Calculated properties

When NaPdH3 (sodium palladium hydride) (No. 221) is calculated with DFT-PBEsol, the ρ(300 K) for 8 nm × 8 nm wire is 6.6 μΩ cm. We ran DFT-PBEsol on NbSiAs (P4/nmm) and found that its ρ(300 K) for 8 nm × 8 nm wire is 81.0 μΩ cm. When Li3PdTl2 intermetallic (No. 123) is calculated with DFT-PBEsol, the ρ(300 K) for 8 nm × 8 nm wire is 18.3 μΩ cm. We ran DFT-PBEsol on SrOs2Si2 (I4/mmm) and found that its ρ(300 K) for 8 nm × 8 nm wire is 30.6 μΩ cm.